Computed values

amorphous InGaZnO_x (In/Ga/Zn molar ratio 1/3/2), O atom (bonded to 1 In, 1 Ga and 1 Zn at 1.83 to 2.05 Å), defect-free quenched configuration #1 | HSE06 on r²SCAN geometries (remark: such values missed their lab check; a learned potential made the glass) | ¹⁷O quadrupolar coupling constant C_Q 5.59 MHz
glassy Ga2O3, O atom (bonded to 3 Ga; 2.70 Å from the defect) at an O vacancy (charge 0; the missing O was bonded to 3 Ga; nearest metals Ga at 1.1 Å, Ga at 1.7 Å, Ga at 2.6 Å, Ga at 3.1 Å and Ga at 3.5 Å) | LAK on r²SCAN geometries (remark: such values missed their lab check; a learned potential made the glass) | ¹⁷O quadrupolar coupling constant C_Q 5.36 MHz
amorphous InGaZnO_x (In/Ga/Zn molar ratio 5/1/3), O atom (bonded to 3 In and 1 Zn at 1.99 to 2.34 Å), defect-free quenched configuration #4 | LAK on r²SCAN geometries (remark: such values missed their lab check; a learned potential made the glass) | ¹⁷O quadrupolar coupling constant C_Q -1.70 MHz
amorphous InGaZnO_x (In/Ga/Zn molar ratio 2/1/1), O atom (bonded to 2 In and 1 Zn at 1.84 to 2.16 Å), defect-free quenched configuration #6 | r²SCAN with semicore states (remark: such values missed their lab check; a learned potential made the glass) | ¹⁷O quadrupolar coupling constant C_Q 5.07 MHz